Computed values

When Au2 Cs1 K2 Rb1 Sb2 in Pm, No. 6 ((001) in-plane biaxial strain of -0.5%) is calculated with r2SCAN, the maximum first-shell bond length around gold is 2.659 Å and the (001) out-of-plane strain is 0.759 %.

When As1 Au2 Cs3 K1 P1 in Pm, No. 6 ((001) in-plane biaxial strain of +1%) is calculated with r2SCAN, the maximum first-shell bond length around gold is 2.511 Å and the (001) out-of-plane strain is -1.151 %.

When BaPtAu4 in Cmmm (at 2 GPa) is calculated with r2SCAN, the maximum first-shell bond length around gold is 3.383 Å and the (V − V_0)/V_0 is -1.861 %.

We ran r²SCAN+D3(BJ) on AuNO2F6 in P2/m (at 1.5 GPa) and found that its maximum first-shell bond length around gold is 1.907 Å and its (V − V_0)/V_0 is -6.053 %.